{"formula": "ZrF4(-111) in the β phase", "case": "reaction Zr* + 4 F* + 2 HCl(g) → Zr vacancy + ZrF2Cl2(g) + 2 HF(g) at a top Zr atom (originally bonded to 6 F), simulation cell with a 1.80 nm² cross-section parallel to the surface", "xc": "r2SCAN+rVV10", "remark": "this method missed its lab check on which materials etch", "overall reaction energy per removed atom [eV]": 3.14}
{"formula": "bulk InF3", "sg": "R-3c", "case": "etch reaction InF3(s) + 2 HNMe2(g) → InF(NMe2)2(g) + 2 HF(g)", "xc": "ωB97M-V//r2SCAN+rVV10", "remark": "only r2SCAN+rVV10 has a lab check's verdict", "overall reaction energy per removed atom [eV]": 4.46}
{"formula": "Co (bulk)", "sg": "P63/mmc", "case": "etch reaction Co(s) + CO(g) → Co(CO)(g)", "xc": "r2SCAN+rVV10", "overall reaction energy per removed atom [eV]": 3.22}
{"formula": "pristine hexagonal La2O3(0001)", "case": "reaction La* + 3 CH3OH(g) → La vacancy holding 3 H + La(OCH3)3(g) at a top La atom (originally bonded to 6 O), simulation cell with a 1.20 nm² cross-section parallel to the surface", "xc": "HSE06-D3(BJ)//r2SCAN+rVV10", "remark": "r2SCAN+rVV10 missed its lab check on which materials etch", "overall reaction energy per removed atom [eV]": 0.94}
{"formula": "(10-10) LaCl3 surface", "case": "reaction La* + 3 Cl* + 2 pyridine(g) → La vacancy + LaCl3(py)2(g) (py = pyridine) at a top La atom (originally bonded to 8 Cl), simulation cell with a 1.96 nm² cross-section parallel to the surface", "xc": "rev-vdW-DF2//r2SCAN+rVV10", "remark": "not checked against measurements", "overall reaction energy per removed atom [eV]": 2.15}
{"formula": "clean (111) surface of Cu2O", "case": "reaction Cu* + Hacac(g) → Cu vacancy holding 1 H + Cu(acac)(g) at a top Cu atom (originally bonded to 1 O), simulation cell with a 1.24 nm² cross-section parallel to the surface", "xc": "RPBE//r2SCAN+rVV10", "remark": "r2SCAN+rVV10 missed its lab check on which materials etch; its electronic state is in doubt", "overall reaction energy per removed atom [eV]": 1.08}
{"formula": "fluorine-passivated α-Al2O3(0001) with 15.3 fluorine atoms per nm²", "case": "reaction Al* + 3 F* + 2 SiCl4(g) → Al vacancy + AlFCl2(g) + 2 SiFCl3(g) at a top Al atom (originally bonded to 3 O and 3 F), simulation cell with a 1.37 nm² cross-section parallel to the surface", "xc": "HSE06-D3(BJ)//r2SCAN+rVV10", "remark": "r2SCAN+rVV10 missed its lab check on which materials etch", "overall reaction energy per removed atom [eV]": 4.05}
{"formula": "LiF(100)", "case": "reaction Li* + F* + CH3OH(g) → Li vacancy + Li(OCH3)(g) + HF(g) at a top Li atom (originally bonded to 5 F), 1.18 nm² cell", "xc": "r2SCAN+rVV10", "remark": "this method missed its lab check on which materials etch", "overall reaction energy per removed atom [eV]": 4.90}
{"formula": "periodic bulk crystal of LaF3", "sg": "P-3c1", "case": "etch reaction LaF3(s) + NMe3(g) → LaF3(NMe3)(g)", "xc": "HSE06-D3(BJ)//r2SCAN+rVV10", "remark": "only r2SCAN+rVV10 has a lab check's verdict", "overall reaction energy per removed atom [eV]": 3.31}
{"formula": "amorphous form of HfF4", "case": "reaction Hf* + 4 F* + HCl(g) → Hf vacancy + HfF3Cl(g) + HF(g) at a top Hf atom (originally bonded to 6 F), simulation cell with a 1.39 nm² cross-section parallel to the surface", "xc": "r2SCAN+rVV10", "remark": "this method missed its lab check on which materials etch; one site of one small amorphous model", "overall reaction energy per removed atom [eV]": 3.18}
{"formula": "ScF3(100) at its fivefold site", "case": "reaction Sc* + 3 F* + HI(g) → Sc vacancy + ScF2I(g) + HF(g) at a top Sc atom (originally bonded to 5 F), 1.62 nm² cell", "xc": "HSE06-D3(BJ)//r2SCAN+rVV10", "remark": "r2SCAN+rVV10 missed its lab check on which materials etch; the vacancy's form may be peculiar to r2SCAN+rVV10", "overall reaction energy per removed atom [eV]": 5.92}
{"formula": "NiCl2(10-14)", "case": "reaction Ni* + 2 Cl* + 2 Hhfac(g) → Ni vacancy + Ni(hfac)2(g) + 2 HCl(g) at a top Ni atom (originally bonded to 5 Cl), 1.44 nm² cell", "xc": "HSE06-D3(BJ)//r2SCAN+rVV10", "remark": "r2SCAN+rVV10 missed its lab check on which materials etch; a structure isn't fully relaxed; another spin state is close in energy", "overall reaction energy per removed atom [eV]": 2.82}